DFT results

* PtGeS (space group Pca2<sub>1</sub>): r2SCAN clamped-ion permittivity ε<sub>∞</sub> computed with the r2SCAN functional 15.80